Computed values

When I substituting for S (next to 1 Pt and 2 Zr) in a sheet of ZrPtS2Se2 (12.5% I) is calculated with r²SCAN, the total spin magnetic moment of the cell is 1 μB and the largest local spin magnetic moment μ_spin is 0.246 μB.